Calculated properties

TM predicts that Ti2Ge in I4/mcm has a volume of 16.0 Å^3/atom.
r2SCAN meta-GGA gives VTi$_{3}$Zr$_{4}$As$_{4}$ in C2/m an avg. distance from Ti to its 8 NNs of 2.671 Å and an avg. distance from V to its 8 NNs of 2.662 Å.
HSE06 hybrid DFT gives Ga$_{4}$NAs$_{3}$ in Pmm2 (using the Ga$_{4}$NP$_{3}$ cell parameters) a D(E) averaged from about 0.2 eV below to about 0.2 eV above E$_{F}$ of 0.014 states/eV per atom.
DFT (PBEsol) gives TlNi$_{2}$Pd in P4/mmm (remark: without LO-TO splitting) a maximum zone-center phonon frequency (no LO-TO splitting) of 226 cm⁻¹.
rMS-RPBEl predicts that Ru$_{2}$LaB$_{2}$ in I4/mmm has a volume of 16.1 Å^3/atom.
B3PW91 predicts that PbBi2HfO6 in R3 has a theoretical lowest direct band-gap energy E$_{dir}$ of 3.958 eV.
DFT (PBEsol) gives ordered Hf$_{1.5}$Zr$_{0.5}$CS in P3m1 a B$_{0}$ of 188 GPa.
DFT (PBEsol) predicts that GaAlAsSb in Pmm2 (at 3 GPa) has a lowest optical-branch frequency at the BZ center (negative for an imaginary mode) of 55.51 cm⁻¹, a directionally averaged lattice thermal conductivity κ$_{L}$ at 300 K of 26.70 W/m-K and an average κ$_{L}$ at 300 K (isotopically pure) of 27.12 W/m-K.
HSE12s gives AlIrMo$_{6}$ in Pm-3 a theoretical electronic band gap of 0.00 eV.
HSE06 hybrid DFT gives WF$_{3}$ in C2/m ((001) biaxial strain, ε = +1.6%) a theoretical lowest direct band-gap energy E$_{dir}$ of 1.101 eV.
r²SCAN+D3(BJ)-ATM predicts that ordered Hf$_{2.5}$Ti$_{0.5}$In in C222 has a ΔE$_{mix}$ vs. I4/mmm Ti$_{3}$In and I4/mmm Hf$_{3}$In of 16.14 meV atom⁻¹.
r2SCAN meta-GGA gives CsCl-type AlNi (+1.5% shear deformation between [110] and [001]) a D(E) averaged from about 0.2 eV below to about 0.2 eV above E$_{F}$ of 0.406 states/eV per atom, a Fermi-surface average of v$_{F}$ of 7.108 10⁵ m/s, a strain-induced change in total energy of 1.175 meV atom⁻¹ and a τ$_{shear}$ of 2.131 GPa.
r2SCAN meta-GGA gives sinoite (Si$_{2}$N$_{2}$O) (+2.25% shear deformation between [001] and [100]) a lowest optical-branch frequency at the BZ center (negative for an imaginary mode) of 184.8 cm⁻¹, an average high-frequency dielectric constant of 3.195 and a directionally averaged long-wavelength refractive index of 1.787. As measured, unstrained Si2N2O (sinoite, Cmc21) has a refractive index of 1.855 (at 589 nm, middle principal value).
DFT (PBEsol) gives BaSe$_{2}$S in P-42$_{1}$m (under uniaxial strain of -2% in the [100] direction) a lowest optical-branch frequency at the BZ center (negative for an imaginary mode) of 63.96 cm⁻¹.
mBEEF gives Ni$_{4}$PdCo in F-43m (remark: doubtful) a net magnetic moment μ of 0.84 Bohr magnetons per atom.
HSE06 hybrid DFT gives Ag$_{2}$BaP$_{4}$ in Fddd a formation enthalpy of -0.34 eV per atom.
TM gives SrCsSb$_{2}$As$_{2}$ in Pm (remark: doubtful: it includes the strain energy of another functional's geometry) a formation enthalpy of -0.56 eV per atom.
DD-PBE0 gives Li4CuNBrCl in Imm2 a theoretical electronic band gap of 3.24 eV.
PET-MAD-S 1.6 (machine-learned potential) predicts that ordered Mg$_{0.75}$Cd$_{0.25}$S$_{0.75}$Se$_{0.25}$ in Cm has a lowest optical-branch frequency at the BZ center (negative for an imaginary mode) of 62.84 cm⁻¹.
MACE-MPA-0 (machine-learned potential) predicts that InAuNiSn in P3m1 has a B$_{0}$ of 83 GPa.
optPBE-vdW predicts that NiSi2 in Fm-3m has a D(E) averaged from about 0.2 eV below to about 0.2 eV above E$_{F}$ of 0.306 states/eV per atom and a Fermi-surface average of v$_{F}$ of 7.112 10⁵ m/s.
PET-OMat-S (machine-learned potential) predicts that chalcopyrite CuBSe2 in I-42d (-3% biaxial strain in the (100) plane) has a lowest optical-branch frequency at the BZ center (negative for an imaginary mode) of 55.35 cm⁻¹.
DFT (PBEsol) gives AgYBaSTeSe in Cmc2$_{1}$ a polycrystalline longitudinal sound velocity of 3.832 km/s, a transverse elastic wave velocity in the polycrystal of 2.192 km/s and a Debye temperature (elastic) of 243.4 K.
DFT (PBEsol) predicts that BiIn$_{2}$SbSe$_{4}$ in P2/m ((001) biaxial strain, ε = -0.8%) (remark: without LO-TO splitting) has a maximum zone-center phonon frequency (no LO-TO splitting) of 137 cm⁻¹.